Computed values

We ran PBEsol on LaOsAl₄ (Pmma, #51) (+2.4% (010) biaxial strain) (remark: doubtful) and found that its strain energy per atom is 10.06 meV/atom.
When BaAl₂TiO₆ (R32, #155) is calculated with GW (G₀W₀@r2SCAN), the calculated VBM–CBM gap is 3.3 eV.
When Li₂PbSn (F-43m, #216) is calculated with PBEsol, the crystal density is 5.987 g/cm^3, the average distance from each atom to its closest neighbor is 3.128 Å, the a-axis lattice constant is 7.224 Å and the ⟨d_NN⟩ (Pb site, 8-fold coordination) is 3.128 Å.
When ZnAu₅P (P4/mmm, #123) is calculated with PBEsol (remark: doubtful), the density of states N(E) averaged over approximately E_F ± 0.2 eV is 0.373 states/eV per atom.